formula & case & functional & length of the new N-Ni bond in the product [Å] \\
\hline
NiCl$_{2}$(10$\bar{1}$4) & ligand transfer Cl* + Si(CH3)3(NMe2) → NMe2* + SiCl(CH3)3, which hands NMe2 to a top Ni atom (originally bonded to 5 Cl), 1.44 nm² supercell & r2SCAN+rVV10 & 1.99 \\